Calculations on Sn substituting for one Rh atom at a depth of 1.2 Å in Rh(110) with rev-vdW-DF2 yield a signed vertical distance of Sn above the clean slab's top atoms of -0.96 angstrom, an off-centre displacement of the tin atom of 0.24 angstrom, a distance between Sn and the closest Rh atom of 2.66 angstrom, a Bader charge of the tin atom of 0.81 e and a maximum host-atom displacement Δr_max of 0.15 angstrom.
Calculations on Sn substituting for one Si atom at a depth of 0.3 Å in Ni/Si-terminated NiSi(111) (indexed with b < a < c) with rev-vdW-DF2 yield a signed vertical distance of Sn above the clean slab's top atoms of 0.25 angstrom, an off-centre displacement of the tin atom of 0.57 angstrom, a distance between Sn and the closest Ni atom of 2.51 angstrom, a distance between Sn and the closest Si atom of 2.72 angstrom, a Bader charge of the tin atom of 0.38 e and a maximum host-atom displacement Δr_max of 0.17 angstrom.
With rev-vdW-DF2, we obtain for Sn substituting for one Mo atom at a depth of 2.1 Å in Mo(110) a signed vertical distance of Sn above the clean slab's top atoms of -2.12 angstrom, an off-centre displacement of the tin atom of 0.01 angstrom, a distance between Sn and the closest Mo atom of 2.79 angstrom, a Bader charge of the tin atom of -0.10 e and a maximum host-atom displacement Δr_max of 0.16 angstrom.
Calculations on tin incorporated at one Si lattice site 2.5 Å beneath the Si-terminated (112) surface of WSi2 (tetragonal) with rev-vdW-DF2 yield a signed vertical distance of Sn above the clean slab's top atoms of -2.41 angstrom, an off-centre displacement of the tin atom of 0.12 angstrom, a distance between Sn and the closest Si atom of 2.67 angstrom, a distance between Sn and the closest W atom of 2.68 angstrom, a Bader charge of the tin atom of 0.23 e and a maximum host-atom displacement Δr_max of 0.53 angstrom.
Calculations on Sn substituting for one W atom at a depth of 2.2 Å in W(110) with rev-vdW-DF2 yield a signed vertical distance of Sn above the clean slab's top atoms of -2.14 angstrom, an off-centre displacement of the tin atom of 0.03 angstrom, a distance between Sn and the closest W atom of 2.80 angstrom, a Bader charge of the tin atom of 0.05 e and a maximum host-atom displacement Δr_max of 0.14 angstrom.
Calculations on Sn_Ta in Al3Ta(110) (Al-terminated, site depth 1.3 Å) (relaxed Sn position: off-site) with rev-vdW-DF2 yield a signed vertical distance of Sn above the clean slab's top atoms of 0.97 angstrom, an off-centre displacement of the tin atom of 2.23 angstrom, a distance between Sn and the closest Al atom of 2.86 angstrom, a Bader charge of the tin atom of -0.41 e and a maximum host-atom displacement Δr_max of 0.24 angstrom.